DFT results

Crystal	Space group	Case	Method	Remark	Result
substitutional C at a top-layer Al site of the Al-terminated NiAl(100) surface	-	C relaxes off the site	r2SCAN+rVV10 on rescaled rev-vdW-DF2 geometries	the same calculation in rev-vdW-DF2 missed its lab check on pure metals; reference state: a host atom moved far off its site; reference state: metastable, as a structure with a displaced host atom lies lower	segregation energy (from the like site 5.7 Å deep, negative if this site is favored) -2.73 eV
hexagonal titanium	P63/mmc, #194	Sc substituting for Ti at the unstable stacking fault for 1/3[-12-10] slip on (10-10)	PBEsol on r2SCAN geometries	not checked against measurements	segregation energy (on the site nearest the fault plane, negative if bound) -0.142 eV
cubic tantalum	Im-3m, #229	Se substituting for Ta at the (112) coherent twin boundary, after sliding sideways from the ideal structure	RPBE on r2SCAN geometries	not checked against measurements; the reference site may not be converged	segregation energy (on the site nearest the fault plane, negative if bound) -0.198 eV; segregation energy (on the lowest site near the fault, negative if bound) -0.334 eV
cubic hafnium nitride	Fm-3m, #225	substitutional Ta on the Hf site at the coherent (111) twin boundary with the mirror plane on the cation layer	RPBE on r2SCAN geometries	not checked against measurements; the reference site may not be converged	segregation energy (on the site nearest the fault plane, negative if bound) -0.089 eV
BP	F-43m	Be on B's site at the coherent twin boundary on (111), a rotation twin, charge -1	HSE06 on r2SCAN geometries (VASP)	not checked against measurements; uncertain by about 0.005 eV from the potential step across the fault	segregation energy (on the site nearest the fault plane, negative if bound, from the side of the polar fault on which the guest's energy is lower) -0.027 eV; segregation energy (on the lowest site near the fault, negative if bound, from the side of the polar fault on which the guest's energy is lower) -0.049 eV
hexagonal zirconium	P63/mmc, #194	Co substituting for Zr at the I2 intrinsic stacking fault on (0001)	r²SCAN	not checked against measurements; a lower structure may be missing	segregation energy (on the site nearest the fault plane, negative if bound) -0.065 eV; segregation energy (on the lowest site near the fault, negative if bound) -0.150 eV